cubic AlCuRu (F-43m), Mo_Ru defect, 6.25% Mo-doped by DFT-r2SCAN (remark: doubtful) → total spin magnetic moment of the cell 2 Bohr magnetons
trigonal CoFe2(10-10) surface (P-3m1), 13.7 Å slab by DFT-PBEsol → DOS near E_F (about ±0.2 eV) 0.610 states/eV per atom, spin polarization around the Fermi energy -34.21 %, largest single-site spin moment (m_max) 2.869 Bohr magnetons
tetragonal CoFeNi4Pt4 (P4mm) by DFT-r2SCAN → formation energy -0.1 eV/atom
orthorhombic La3Sn2Zn2 (Immm), V_La[0] defect (7-fold site), calculated in a cell of 35 atoms by DFT-HSE06 → DOS near E_F (about ±0.4 eV) 0.604 states/eV per atom
BeCd3Te2Se2 (Cmm2) by DFT (LDA) → electron effective mass m* 0.10 mₑ
orthorhombic AgAuCuIn2Sn (Pmm2) by DFT-r2SCAN → mean atomic volume 22 Å^3/atom
trigonal HfN6Ti4Zr (P3m1) by DFT-PBEsol → DOS near E_F (about ±0.4 eV) 0.387 states/eV per atom
tetragonal BrIO2Y2 (P4mm), Te_Br defect, 1/4 substitution by rVV10 → energy of substitution 3.0 eV
tetragonal Pd2Zn2Zr(100) surface (P4/mbm), 11.0 Å slab by DFT-HSE06 → theoretical energy band gap 0.0 eV
trigonal KCrS2 (potassium chromium disulfide) (P-3m1), (11-20) face, 7.2 Å slab by DFT-HSE06 → theoretical energy band gap 1.3 eV
rhombohedral Co3Ni2(11-20) surface (R-3m), 3.7 Å slab by SevenNet-0 (machine-learned potential) → surface formation energy 2.4 J/m²
rhombohedral Nb3O6Zr (R-3), Ti_Nb defect, 1/12 substitution by DFT-PBEsol → total spin magnetic moment of the cell 1 Bohr magnetons, largest single-site spin moment (m_max) 0.218 Bohr magnetons